At the r2SCAN+rVV10 level, the etch step (*N)2SiF2 + HCl(g) → (*N)SiClF2 + *NH (HCl breaking the Si-N back bond; once the site has reacted with 1 HF) on β-Si₃N₄(101̄0) surface with 4.5 NH₂ groups and 4.5 NH groups per nm² (1.32 nm² cell) (remark: this method missed its lab check on barriers; a higher saddle may lie on the way; a proton is already shared or passed in the adsorbed state; the saddle covers only a later part of the step) shows an activation barrier (from the adsorbed state) of 2.37 eV.

At the ωB97M-V with measured sublimation enthalpies and rev-vdW-DF2's formation energy of the solid level, the reaction Ti(N(CH3)2)3Cp(g) + 2 SiH3N(CH3)2(g) → TiSi2(s) + CpH(g) + 5 CH3NCH2(g) + 5 H2(g) (remark: this method missed its lab check) shows a reaction enthalpy at 298 K of 5.67 eV.

According to LC-ωPBE-D3(BJ)/SMD//B3LYP-D4, the aqueous cleavage of the B-O bond of [BF3-OH]⁻ by HF with H3O⁺ (3 further explicit waters, etchant at 1 mol/L, its parts already together, direct path with no adduct) (remark: this method missed its lab check) has a Gibbs energy of the reactant complex relative to the separated reactants (25 °C) of -0.4 kJ/mol.

At the rev-vdW-DF2//r2SCAN+rVV10 level, the ligand transfer Cl* + H(Me2amd) → Me2amd* + HCl (Me2amd = N,N'-dimethylacetamidinate), which hands Me2amd to a top Hf atom (originally bonded to 4 O and 3 Cl) on Cl-covered monoclinic HfO₂(1̄11), 9.2 Cl atoms/nm² (1.31 nm² cell) (remark: r2SCAN+rVV10 missed its lab check on barriers; a lower path may exist; a surface atom is also pulled from its site; includes the strain of a crowded layer; the saddle may be that of another motion) shows an activation barrier (from the adsorbed state) of 2.15 eV and a transition-state energy (relative to the separated reactants) of 1.72 eV.

At the PBEsol on r2SCAN geometries level, Na migration by the vacancy mechanism in RuTi (space group Pm-3m) (on Ti's site, paired with a vacancy of Ti, rich limits set by the pure elements or spontaneous vacancies, ignoring other compounds) (remark: the same calculation in r2SCAN missed its lab check; may not be converged with the cell's size; an upper bound; diffusion in real samples may be far faster) shows an activation energy of diffusion with equilibrium vacancies (Ru-rich) of 5.22 eV and an activation energy of diffusion with equilibrium vacancies (Ti-rich) of 6.73 eV.

According to DFT-HSE06, Fe on Ti's site in rutile TiO2 (space group P42/mnm) (charge -1, spin 5/2, about D2h symmetry, nucleus: Ti with 6 O at 1.90 to 2.05 Å, 3.51 Å from the atom with the most spin, mean of 4 alike) (remark: not checked against measurements) has a quadrupole coupling eQVzz/h of ⁴⁷Ti of -14.8 MHz and a field-gradient asymmetry η of 0.24.

At the rev-vdW-DF2 level, CH₂CCH on Al-terminated Ni₂Al₃(101̄1) shows a shortest bond from adsorbate C to surface Al of 1.97 Å, a longest C-H bond length within the adsorbate of 1.11 Å and a longest C-C bond length within the adsorbate of 1.43 Å.

According to ωB97X-D3(BJ), the gas-phase silylation TS for MoOF₄ + Si₂Cl₆ → MoO(SiCl₃)F₃ + SiCl₃F (singlet path) has a magnitude of the imaginary frequency of 135 cm-1, a Mo-Cl distance (additional bond between the two reactants) of 2.73 Å, a Mo-Cl Mayer bond order (additional bond between the two reactants) of 0.45 and a total Hirshfeld charge on the first reactant's atoms of 0.16 e.